Computed values

DFT-PBEsol predicts that the band of the antisymmetric Si-O stretch of O bonded to two Si (one mode per cell) at the reacting site after the step O-H* + SiMe3(OEt) → O-SiMe2(OEt)* + CH4 on amorphous SiO2 with 4.1 OH per nm² (1.5 nm² cell) (remark: such values missed their lab check in r2SCAN+rVV10; one small patch, and a learned potential made the glass; the product may have lower forms) has a band position (harmonic approximation) of 1087 cm⁻¹.